DD-PBE0 on HSE06 geometries gives a Si_In-Va_P pair in zincblende indium phosphide (space group F-43m) (charge +1, spin 1/2, about Cs symmetry, nucleus: P with 4 In at 2.54 to 2.59 Å, 6.62 Å from the atom with the most spin, mean of 2 alike) (remark: the isotropic part lacks core polarization) a ³¹P Fermi contact hyperfine constant of 48.4 MHz and a dipolar ³¹P hyperfine coupling T (A∥ = A_iso + 2T) of 5.43 MHz.

r2SCAN on HSE06 geometries gives the point defect Sn_P in zincblende gallium phosphide (space group F-43m) (charge 0, spin 1/2, about C1 symmetry, nucleus: P with 4 Ga at 2.34 to 2.37 Å, 3.94 Å from the atom with the most spin) (remark: the isotropic part lacks core polarization) a ³¹P Fermi contact hyperfine constant of 43.4 MHz and a dipolar ³¹P hyperfine coupling T (A∥ = A_iso + 2T) of 18.8 MHz.